unsupported (001) nanosheet comprising 8 cationic layers of t-Hf₀.₅Zr₀.₅O₂ (P42/nmc), indexed on a 3.6 × 3.6 × 5.2 Å cell, Hf and Zr in alternate planes, with 2 × (O replaced by 2 F) on each face per 26 Å² cell | one-shot HSE06 on r2SCAN+rVV10 orbitals and geometries (remark: not checked against measurements; it may have no barrier to the lower form; only metastable; the k-mesh can miss a band edge) | ionisation energy (face with the higher vacuum level) 9.22 eV | ionisation energy (face with the lower vacuum level) 9.18 eV | electron affinity (face with the higher vacuum level) 3.45 eV | electron affinity (face with the lower vacuum level) 3.41 eV
isolated slab with 6 metal-atom layers built from bulk non-polar Pbcn ZrO₂ in the (100) orientation, indexed on a 5.0 × 5.6 × 5.2 Å cell, with 1 × (O replaced by 2 F) on each face per 29 Å² cell | r2SCAN+rVV10 (remark: not checked against measurements; the Pbcn crystal isn't quite a minimum; the k-mesh can miss a band edge) | ionisation energy (mean of both faces) 8.77 eV | electron affinity (mean of both faces) 4.20 eV | calculated band gap (counting any surface states) 4.58 eV